Compound  System  Method  Remark  Lattice parameter along the a axis [Å]  Unit-cell dimension b [Å]  Unit cell parameter c [Å]  Volume per f.u. [Å^3]
TiO$_2$ in the rutile structure  epitaxial (001) film, 25% of the misfit to RuO$_2$ accommodated elastically, space group P42/mnm, undistorted rutile axes with a ≤ b  GGA-PBEsol  not checked against measurements  4.561  4.561  2.952  30.71